Simulation summary

crystal  space group  case  method  density of states within about 0.2 eV of the Fermi level [states/eV per atom]
Hf2NbGe2  P4/mbm  on the lattice of Ti2NbGe2  r²SCAN  0.371